LaLuY<sub>2</sub>O<sub>6</sub> (Pm, #6) was studied in PBEsol, where its energy of formation equals -3.6 eV/atom.
KYCdAs<sub>2</sub> (Cmc2<sub>1</sub>, #36) was studied in PBEsol, where its energy of formation equals -0.7 eV/atom.
NbAs2 (C2/m) was studied in MACE-MPA-0 (machine-learned potential), where its energy of formation equals -0.5 eV/atom.
In the lab, ZrSiO4 (zircon, I41/amd) shows a formation enthalpy of -2033.4 kJ/mol. Within PBE, ZrSiO<sub>4</sub> (I-4m2, #119) is found to have an energy of formation of -2.9 eV/atom.
Experiment gives AlCu (η2, C2/m) a formation enthalpy of -39.9 kJ/mol. Within AM05, AlCu (R-3m) (remark: doubtful: it includes the strain energy of another functional's geometry) is found to have an energy of formation of -0.1 eV/atom.
Within SCAN, HfZrGe2O8 (I-4m2) is found to have an energy of formation of -2.8 eV/atom.
Ru<sub>2</sub>Si (Pnma, #62) was studied in PBE (remark: doubtful: it includes the strain energy of another functional's geometry), where its energy of formation equals -0.4 eV/atom.
K2WBr5Cl (No. 107) was studied in PBEsol (remark: doubtful: it includes the strain energy of another functional's geometry), where its energy of formation equals -1.2 eV/atom.